{"compound": "CaMnF5", "space_group": "C2/c", "method": "r2SCAN+rVV10", "theoretical E_gap [eV]": 1.38}